Calculated properties

According to HSE06 at r2SCAN's lattice, a complex of substitutional boron on the aluminum site and substitutional carbon on the nitrogen site in AlN (charge +2, Cs symmetry, local vibrational mode: the highest of 2, shared by the defect's B and C) has a harmonic vibrational frequency of 1202 1/cm.
According to r2SCAN+rVV10, the band of the Si-N stretch of NH2 bonded to Si (mixed with the motion of the slab's own bonds; the higher in wavenumber of 2 such; 2 modes per cell) at the reacting site after the step Ru(chd)(CO)3 → Ru(chd)(CO)2* + CO (chd = 1,3-cyclohexadiene) on NH$_{2}$/NH-terminated β-Si$_{3}$N$_{4}$(0001) (6.0 NH$_{2}$ nm⁻², 6.0 NH nm⁻²) (simulation cell of 1.5 nm²) (remark: such values missed their lab check in r2SCAN+rVV10; the product may have lower forms) has an intensity-weighted mean harmonic frequency of 868 1/cm and an ω$_{harm}$ (D in place of H) of 825 1/cm.
According to RPBE at r2SCAN's lattice, B on Si's site next to Sc on Si's site in 4H-SiC [P63mc] (4H polytype, charge 0, C1 symmetry, local vibrational mode: the highest of 3, mainly a stretch of C-B) (remark: may lie within the host's longitudinal optical band) has a harmonic vibrational frequency of 972 1/cm.
At the PBEsol level, the band of the Mo-O stretch of O bonded to two Al and Mo (mixed with the skeletal bend at Al bonded to six O; one mode per cell) at the reacting site after the step MoF6 → MoF5* + F* on bare (0001) surface of α-Al$_{2}$O$_{3}$ (simulation cell of 1.4 nm²) (remark: such values missed their lab check in r2SCAN+rVV10; the product may have lower forms) shows a harmonic frequency of 782 1/cm.
At the PBEsol level, the band of the Mo-O stretch of OH bonded to Mo (one mode per cell) at the reacting site after the step O-MoO2Cl* + H2O → O-MoO2(OH)* + HCl (earlier: MoO2Cl2 binds at O-H and loses Cl as HCl) on HfO$_{2}$($\bar{1}$11) (monoclinic, hydroxylated, terminal OH 2.3/nm², bridging OH 2.3/nm²) (simulation cell of 1.3 nm²) (remark: such values missed their lab check in r2SCAN+rVV10; the product may have lower forms) shows a harmonic frequency of 713 1/cm.
According to r2SCAN+rVV10, the band of the symmetric N-C stretch of CH3 bonded to N (3 modes per cell) at the reacting site after the step O-SiMe3* + Sn(NMe2)4 → O-Sn(NMe2)3* + SiMe3(NMe2) (earlier: SiMe3(NMe2) binds at O-H and loses NMe2 as HNMe2) on SiO$_{2}$(101) (α-cristobalite, 4.9 single silanols/nm²) (simulation cell of 1.6 nm²) (remark: such values missed their lab check in r2SCAN+rVV10; the product may have lower forms) has an intensity-weighted mean harmonic frequency of 939 1/cm and an ω$_{harm}$ (D in place of H) of 801 1/cm.
According to r2SCAN, beryllium in an interstitial position in GaN (charge +2, C3v symmetry, local vibrational mode: the 2nd highest of 3, in a phonon gap) (remark: its lab check passed, but had no case like this) has a harmonic vibrational frequency of 483 1/cm.
At the PBEsol level, the band of the bend of OH bonded to two Zn (one mode per cell) at the reacting site after the step O-H* + O-SiH3* → (O)2SiH2* + H2 (earlier: SiH3(NiPr2) binds at O-H and loses NiPr2 as HNiPr2) on amorphous InGaZnO4 with 6.9 OH per nm² (1.2 nm² cell) (remark: such values missed their lab check in r2SCAN+rVV10; one small patch, and a learned potential made the glass; the product may have lower forms) shows a harmonic frequency of 749 1/cm.
According to r2SCAN+rVV10, the band of the Mo-C stretch of CH bonded to two C and Mo (mixed with the symmetric Mo-C stretch of CH bonded to two C and two Mo; one mode per cell) at the reacting site after the step C5H5* → C5H4* + H* (earlier: Cp is adsorbed alone) on clean (110) surface of molybdenum (simulation cell of 1.1 nm²) (remark: such values missed their lab check in r2SCAN+rVV10; the product may have lower forms) has a harmonic frequency of 341 1/cm and an ω$_{harm}$ (D in place of H) of 327 1/cm.
According to PBEsol, the band of the antisymmetric Mo-O stretch of O bonded to Mo (one mode per cell) at the reacting site after the step Ge-H* + MoO2Cl2 → Ge-MoO2Cl* + HCl on Ge(111) with 100% of its topmost atoms present as Ge–H (one H each) (simulation cell of 1.2 nm²) (remark: the product may have lower forms) has a harmonic frequency of 961 1/cm.
At the HSE06 at r2SCAN's lattice level, a complex of substitutional phosphorus on the tellurium site and substitutional phosphorus on the tellurium site in CdTe (charge +2, C1 symmetry, local vibrational mode: the highest of 7 found about its light atoms, shared by the defect's P and P) shows a harmonic frequency calculated in the 64-atom host supercell with one k-point of 438 1/cm.
According to r2SCAN+rVV10, the band of the bend of CH bonded to two C (the lower in wavenumber of 2 such; 2 modes per cell) at the reacting site after the step Si-H* + Ir(acac)3 → Si-Ir(acac)2* + Hacac on Si(100)-(2×1), with one H on each dimer atom (1.2 nm² cell) (remark: the product may have lower forms) has an intensity-weighted mean harmonic frequency of 790 1/cm.
According to r2SCAN, a complex of substitutional carbon on the phosphorus site and substitutional oxygen on the phosphorus site in InP (charge 0, Cs symmetry, local vibrational mode: the 4th highest of 6) (remark: the structure may be metastable in r2SCAN) has a harmonic vibrational frequency of 391 1/cm and a harmonic frequency ω with the defect oxygen atom labeled as ¹⁸O instead of ¹⁶O of 371 1/cm.
According to r2SCAN+rVV10, the band of the C-H stretch of CH3 bonded to N (the highest in wavenumber of 3 such; one mode per cell) at the reacting site after the step SiMe3(NMe2) → SiMe3* + NMe2* on clean h-La$_{2}$O$_{3}$(0001) surface (simulation cell of 1.2 nm²) (remark: such values missed their lab check in r2SCAN+rVV10; the product may have lower forms) has a harmonic frequency of 2992 1/cm, a fundamental frequency in the Morse oscillator model of 2844 1/cm and an ω$_{harm}$ (D in place of H) of 2206 1/cm.
At the r2SCAN level, N on As's site next to Sn on Ga's site in zinc-blende GaAs [F-43m] (charge 0, C3v symmetry, local vibrational mode: the highest of 2, 2-fold degenerate) shows a harmonic vibrational frequency of 476 1/cm, a harmonic frequency calculated in the 64-atom host supercell with one k-point of 462 1/cm and a harmonic vibrational frequency with the defect's ¹⁴N replaced by ¹⁵N of 461 1/cm.
At the HSE06 at r2SCAN's lattice level, Al on Zr's site next to N on O's site in monoclinic ZrO2 [P21/c] (charge +2, at a 3-fold site of O, C1 symmetry, local vibrational mode: the only one) (remark: its lab check passed, but had no case like this) shows a harmonic vibrational frequency of 1040 1/cm.
According to r2SCAN, Ga on Mg's site next to interstitial H in MgO [Fm-3m] (charge 0, C3v symmetry, local vibrational mode: the highest of 2, mainly a stretch of Ga-H) has a harmonic vibrational frequency of 2327 1/cm and an ω$_{harm}$ (defect H → D) of 1660 1/cm.